{"formula": "α-cristobalite SiO2(101) with 4.9 single silanols per nm²", "case": "reaction O-H* + VOCl3 → O-VCl3(OH)* (addition across a double bond), 1.63 nm² cell", "xc": "transition-state theory on r2SCAN+rVV10", "remark": "not checked against measurements; a lower path may exist", "common logarithm of the barrier-crossing frequency per free site, in s⁻¹, from the gas at 1 Torr and 100 °C": -6.8, "common logarithm of the barrier-crossing frequency per free site, in s⁻¹, from the gas at 1 Torr and 200 °C": -5.4, "common logarithm of the barrier-crossing frequency per free site, in s⁻¹, from the gas at 1 Torr and 300 °C": -4.4, "common logarithm of the barrier-crossing frequency per free site, in s⁻¹, from the gas at 1 Torr and 400 °C": -3.8, "log10[k(100 °C)/s⁻¹], starting from the adsorbed state": -0.7, "log10[k(200 °C)/s⁻¹], starting from the adsorbed state": 1.9}
{"formula": "clean Ge(111)-2×2 with adatoms", "case": "reaction GeH3Cl(g) → GeH3* + Cl* (dissociative adsorption; GeH3 goes to the Ge rest atom and Cl to the Ge adatom) at an adatom and the nearest rest atom (bare Ge and bare Ge), 1.66 nm² cell", "xc": "transition-state theory on HSE06-D3(BJ)//r2SCAN+rVV10", "remark": "r2SCAN+rVV10 missed its lab check on barriers", "common logarithm of the barrier-crossing frequency per free site, in s⁻¹, from the gas at 1 Torr and 300 °C": 3.7, "common logarithm of the barrier-crossing frequency per free site, in s⁻¹, from the gas at 1 Torr and 400 °C": 3.4, "common logarithm of the barrier-crossing frequency per free site, in s⁻¹, from the gas at 1 Torr and 500 °C": 3.2, "log10[k(300 °C)/s⁻¹], starting from the adsorbed state": 9.6, "log10[k(400 °C)/s⁻¹], starting from the adsorbed state": 9.8, "log10[k(500 °C)/s⁻¹], starting from the adsorbed state": 10.0}